Calculated properties

HSE06 hybrid DFT run on (100)-oriented orthorhombic PbSi2C3 surface (Imm2), t_film = 6.5 Å finished: ionization energy = 5.5 eV
r2SCAN meta-GGA run on monoclinic SnSi7C8 (Cm), neutral missing carbon atom (site 8 of 8), 32-atom cell, chemical potentials of the pure elements finished: formation energy = 2.9 eV
WC run on (0001)-oriented 4H hexagonal elemental silver surface, t_film = 4.8 Å (remark: doubtful) finished: density of states within about 0.2 eV of the Fermi level = 0.301 states/eV per atom
DFT (PBE) run on trigonal zinc silicon nitride (ZnSiN2) (P3m1) (remark: doubtful) finished: formation energy = -0.4 eV/atom
DFT (PBEsol) run on orthorhombic PdPtGeSi (Pmn2_1) finished: density of states within about 0.4 eV of the Fermi level = 0.265 states/eV per atom
rev-vdW-DF2 run on 1T-titanium(IV) selenide, freestanding sheet, 3-layer-thick film finished: cleavage energy = 0.4 J/m2
DFT (PBEsol) run on (11-20)-oriented trigonal Hg2Cd2SeTe3 surface (P3m1), t_film = 9.1 Å finished: ionization energy = 5.3 eV
RPBE+D3 run on monoclinic AlGa2N3 (Cm), neutral copper interstitial, 36-atom cell, chemical potentials of the pure elements (remark: doubtful: it includes the strain energy of another functional's geometry) finished: formation energy = 6.6 eV
MACE-MPA-0 (machine-learned potential) run on rhombohedral cadmium hafnate (CdHfO3) (R3c) finished: formation energy = -2.7 eV/atom
r2SCAN meta-GGA run on monoclinic NiPdSi (Cm), germanium at the silicon position (next to 4 Ni and 5 Pd), on 1 of 9 sublattice sites (remark: doubtful: it includes the strain energy of another functional's geometry) finished: substitution energy = 0.8 eV
EAM (force field) run on (110)-oriented beta1-AlCu3 surface (Fm-3m), t_film = 8.3 Å finished: surface energy = 1.3 J/m2
optB88-vdW run on (110)-oriented tetragonal IrLaP surface (I4_1md), t_film = 8.7 Å (remark: doubtful: it includes the strain energy of another functional's geometry) finished: surface energy = 1.3 J/m2